Computed values

With r²SCAN + Kubo-Greenwood on PBEsol geometries, we obtain for niobium atoms randomly occupying scandium lattice sites in scandium trialuminide (Al3Sc) [No. 221] (2.9 defects per 100 lattice sites, i.e. 12% of the Sc sublattice, static lattice, directionally averaged) (remark: the extrapolation to zero broadening is over 20% unsure) a residual resistivity of 15.6 μΩ cm and a residual resistivity per defect concentration of 5.4 μΩ cm per % of sites.